Within DD-RSH-CAM, InSbS3 (C2/m) (-1% biaxial strain in the (100) plane) is found to have a calculated band gap of 1.78 eV.